{"compound": "intermetallic Au5Cu", "system": "(100)-oriented film, approximately 10 Å thick", "method": "HSE06", "remark": "doubtful: this k-mesh is coarse for a metal", "work function φ [eV]": 4.91}
{"compound": "manganese iron arsenide (MnFeAs)", "space_group": "P-62m, no. 189", "system": "(10-10) face, 21.4 Å thick film", "method": "HSE06", "work function φ [eV]": 4.28}
{"compound": "Ag2Te3", "space_group": "Immm", "system": "(010) surface, 13.0 Å film", "method": "HISS", "remark": "doubtful", "work function φ [eV]": 3.82}
{"compound": "Ni2AsSe2", "space_group": "P63/mmc", "system": "sheet, 2 layers", "method": "SCAN+rVV10", "work function φ [eV]": 5.35}
{"compound": "Ta3W", "system": "(110) film, about 9 Å thick", "method": "PBEsol", "work function φ [eV]": 4.82}
{"compound": "intermetallic CuSn2(001) slab", "space_group": "Pnma, no. 62", "system": "5.9 Å thick film", "method": "PBEsol", "work function φ [eV]": 4.32}
{"compound": "scandium aluminum nitride (Sc2AlN3)", "system": "(100)-oriented film, ≈11-Å-thick layer, film plane {211} in the underlying cubic frame, outermost Sc exchanged for Ga", "method": "PBEsol", "work function φ [eV]": 4.79}
{"compound": "BaSr2Zn4", "space_group": "Immm", "system": "(100) surface, 8.8 Å film", "method": "PBEsol", "work function φ [eV]": 2.87}
{"compound": "intermetallic Ir4Ni(0001) slab", "space_group": "R-3m, no. 166", "system": "10.7 Å thick film", "method": "MS-B86bl", "work function φ [eV]": 5.49}
{"compound": "intermetallic MgNi6Ga8(0001) slab", "space_group": "R-3, no. 148", "system": "9.6 Å thick film", "method": "PBEsol", "work function φ [eV]": 4.55}
{"compound": "intermetallic Ta4Rh5In(110) slab", "space_group": "P4/mmm, no. 123", "system": "6.1 Å thick film", "method": "WC", "work function φ [eV]": 4.30}
{"compound": "4H hexagonal Ag(10-11) slab", "system": "6.6 Å thick film", "observed": "Ag (phase not stated): work function 4.26 eV (polycrystal, not well substantiated, photoelectric)", "method": "MS-PBEl", "work function φ [eV]": 4.31}